With r2SCAN with independent particles and HSE06's gap, at long wavelengths, we obtain for tetragonal AgGaS<sub>2</sub> (geometry optimized with r2SCAN) a refractive index of 2.43 and a birefringence of 0.0549. Experimentally, it has a refractive index of 2.32 (chalcopyrite) and a size of the birefringence of 0.054 (at 10600 nm). Calculations on rock-salt BaO (Fm-3m) with r2SCAN0 (remark: of the electrons alone, at long wavelengths) yield a refractive index of 1.87 and a birefringence of 0.000. Measurements on it find a refractive index of 1.98 (at 589 nm, made by fusion).